Calculated properties

We ran HSE06 on defect complex of an oxygen vacancy and an added nitrogen atom near the a-SiO2/a-InGaZnO4 heterointerface (1.2 Å into the a-InGaZnO4 from interface 2) (remark: one site in one model; the glass itself may hold the carrier; the defect moves or rebonds away from this site; an unsure charge correction; this method missed its lab check) and found that its +4/-1 CTL referenced to the VBM of amorphous InGaZnO4 is 1.76 eV.
We ran r²SCAN on Zr at the coincidence interface of Ru(0001) with Ti-terminated TiN(111) (substituting on the most open Ru site, one solute atom per 1.01 nm², matched at 16:13 surface cells, rotated by 13.9°, TiN strained by 0.3% and 0.3%) (remark: not checked against measurements; an idealized interface, with no sites tried inside the TiN) and found that its impurity segregation energy with respect to the substitutional position in bulk Ru (negative = attractive) is 0.18 eV.
When the complex formed by a C dopant on a N site and a Be dopant on an Al site in wurtzite AlN (net charge +1, electron spin 1/2, roughly Cs local symmetry) is calculated with PBEsol on HSE06 geometries (remark: this charge is never the stable one), the net spin magnetization summed over all Al sites is 0.19 electrons, the net spin magnetization summed over all Be sites is 0.00 electrons, the net spin magnetization summed over all C sites is 0.50 electrons and the net spin magnetization summed over all N sites is 0.31 electrons.
When the gas-phase ion-pair formation e⁻ + MoO2H(iPr-amd) → MoO2H⁻ + iPr-amd⁺ (rearranged) + e⁻ (iPr-amd: N,N'-diisopropylacetamidinato) is calculated with PBE0-D3(BJ)//ωB97X-D3(BJ) (remark: not checked against measurements), the 0 K thermochemical threshold energy is 7.94 eV.